Calculated properties

At the PET-OMat-S (machine-learned potential) level, intermetallic TaNiGa in F-43m (+2% equibiaxial strain in (001), other strain components zero) shows a lowest zone-center optical phonon frequency (negative if imaginary) of 179.4 cm^-1.
At the DFT-r2SCAN level, intermetallic Ir3Co in Pm-3m (remark: doubtful: a missing or small moment may come from starting with too little spin, or none) shows a lowest zone-center optical phonon frequency (negative if imaginary) of 113.4 cm^-1, an electron-phonon interaction constant lambda of 0.557 and a conduction-electron mean free path at 300 K of 4.658 nm.
According to HISS, intermetallic Zr5Ga in P4/mmm has a lowest zone-center optical phonon frequency (negative if imaginary) of 88.21 cm^-1.
At the PBEsol0 level, intermetallic TiAuAl in F-43m shows a lowest zone-center optical phonon frequency (negative if imaginary) of 240.8 cm^-1.
At the DFT-r2SCAN level, AuCu4Ag in F-43m (on the lattice of AuCu4In) shows a lowest zone-center optical phonon frequency (negative if imaginary) of 66.18 cm^-1.
According to MACE-MPA-0 (machine-learned potential), Ga2O3 (gallium oxide) in Pbcn ([001] axis strained by +2%, remaining dimensions unchanged) has a lowest zone-center optical phonon frequency (negative if imaginary) of 123.5 cm^-1.
According to DFT-r2SCAN, Hg2 Mg3 S3 Te2 in R3m has a lowest zone-center optical phonon frequency (negative if imaginary) of 18.74 cm^-1.
At the DFT-PBEsol level, Sr2CdO3 in P-3m1 shows a lowest zone-center optical phonon frequency (negative if imaginary) of 82.30 cm^-1, a κl,avg (300 K) of 4.517 W/(m K), a κph(300 K) perpendicular to the c axis of 4.937 W/(m K), a κph ∥ c at 300 K of 3.678 W/(m K) and an average κL at 300 K (isotopically pure) of 4.544 W/(m K).
According to DFT-PBEsol, S2 Si1 in Pna2_1 has a lowest zone-center optical phonon frequency (negative if imaginary) of 87.60 cm^-1, a κl,avg (300 K) of 4.998 W/(m K) and an average κL at 300 K (isotopically pure) of 5.040 W/(m K).
According to DFT-PBEsol, Ca6 O2 Se3 in C2/m has a lowest zone-center optical phonon frequency (negative if imaginary) of 70.53 cm^-1.
At the DFT-PBEsol level, ZnInGaSe3Te in P1 shows a lowest zone-center optical phonon frequency (negative if imaginary) of 61.53 cm^-1.
At the DFT-PBEsol level, Sr2Ni2GaGe in P4mm shows a lowest zone-center optical phonon frequency (negative if imaginary) of 38.75 cm^-1.
According to rVV10, ordered Ge0.75Si0.25 in Pmma ((010) in-plane biaxial strain of +1.5%) has a lowest zone-center optical phonon frequency (negative if imaginary) of 67.47 cm^-1.
According to PET-MAD-S 1.6 (machine-learned potential), Ba1 F1 P1 Sr1 in P4/nmm has a lowest zone-center optical phonon frequency (negative if imaginary) of 33.74 cm^-1.
According to GFN1-xTB (tight binding), 2H-WSe2 (+3% [11-20]/[0001] shear strain) (remark: doubtful: it relaxed to a cell whose proportions differ from the given one's by over 8%) has a lowest zone-center optical phonon frequency (negative if imaginary) of 21.40 cm^-1.
According to DFT-PBEsol, intermetallic Hf2NbRh6Zn3 in Immm (-1.5% [010] uniaxial strain) has a lowest zone-center optical phonon frequency (negative if imaginary) of 69.10 cm^-1.
At the DFT-PBEsol level, Nb5MoCN5 in P3m1 shows a lowest zone-center optical phonon frequency (negative if imaginary) of 90.90 cm^-1.
According to PET-OMAD-S (machine-learned potential), A15 V3Ir in Pm-3n ((111) in-plane biaxial strain of +3.6%) has a lowest zone-center optical phonon frequency (negative if imaginary) of 122.1 cm^-1.
According to PET-OMat-S+D3(BJ) (machine-learned potential), RhAlBr6 (rhodium aluminum bromide) in C2 has a lowest zone-center optical phonon frequency (negative if imaginary) of 71.35 cm^-1.
According to DFT-PBEsol, Ag1 C2 N3 in Pnma (+2% equibiaxial strain in (001), other strain components zero) has a lowest zone-center optical phonon frequency (negative if imaginary) of -32.78 cm^-1, an orientationally averaged electronic relative permittivity εr,∞ of 3.541 and a long-wavelength refractive index n∞ averaged over polarisation directions of 1.882.
According to DFT-HSE06, Ag1 Ge1 Hg1 Na1 S1 Se3 in P1 ((010) in-plane biaxial strain of +1%) has a lowest zone-center optical phonon frequency (negative if imaginary) of 27.73 cm^-1.
At the DFT-HSE06 level, MgAg2SnS4 (magnesium silver tin sulfide) in P-42m (-3% equibiaxial strain in (001), other strain components zero) shows a lowest zone-center optical phonon frequency (negative if imaginary) of 23.34 cm^-1.
At the DFT-r2SCAN level, ScInGa2N4 (scandium indium gallium nitride) in P3m1 (at 4.5 gigapascals) shows a lowest zone-center optical phonon frequency (negative if imaginary) of 75.59 cm^-1, a κl,avg (300 K) of 54.52 W/(m K), a κph(300 K) perpendicular to the c axis of 67.51 W/(m K), a κph ∥ c at 300 K of 28.55 W/(m K) and an average κL at 300 K (isotopically pure) of 57.04 W/(m K).
According to DFT-HSE06, Al1 B1 Ga2 P4 in P-42m (fixed Ga2AlBAs4 cell) has a lowest zone-center optical phonon frequency (negative if imaginary) of 118.8 cm^-1.
According to DFT-HSE06, monoclinic NiTi has a lowest zone-center optical phonon frequency (negative if imaginary) of 162.4 cm^-1.
At the DFT-r2SCAN level, BeO (beryllium oxide) in P4_2/mnm (-2% [110] uniaxial strain) shows a lowest zone-center optical phonon frequency (negative if imaginary) of 184.4 cm^-1.
According to PET-MAD-S 1.6 (machine-learned potential), Ge1 Li2 Se2 Te2 Zn1 in P1 has a lowest zone-center optical phonon frequency (negative if imaginary) of 52.18 cm^-1.
At the DFT-PBEsol level, Rb2TeBr4 in I4/mmm shows a lowest zone-center optical phonon frequency (negative if imaginary) of 25.01 cm^-1, an orientationally averaged electronic relative permittivity εr,∞ of 3.500 and a long-wavelength refractive index n∞ averaged over polarisation directions of 1.871.
According to DFT-PBEsol, As2 Mg2 P1 Sb1 Si2 in C2 (+3% equibiaxial strain in (001), other strain components zero) has a lowest zone-center optical phonon frequency (negative if imaginary) of 73.64 cm^-1.
According to DFT-PBEsol, Mg2CdZn2Se5 (magnesium cadmium zinc selenide) in I-4m2 has a lowest zone-center optical phonon frequency (negative if imaginary) of 40.40 cm^-1, an orientationally averaged electronic relative permittivity εr,∞ of 6.277, a κl,avg (300 K) of 6.552 W/(m K), a κph(300 K) perpendicular to the c axis of 7.744 W/(m K), an average κL at 300 K (isotopically pure) of 6.772 W/(m K) and a long-wavelength refractive index n∞ averaged over polarisation directions of 2.505.
According to rVV10, B1 Se1 in Fmm2 has a lowest zone-center optical phonon frequency (negative if imaginary) of 117.7 cm^-1.
According to DFT-PBEsol, C3 Ga1 Ge3 N1 in Pm (fixed GaSi3C3N cell) has a lowest zone-center optical phonon frequency (negative if imaginary) of 138.9 cm^-1, an orientationally averaged electronic relative permittivity εr,∞ of 6.953 and a long-wavelength refractive index n∞ averaged over polarisation directions of 2.637.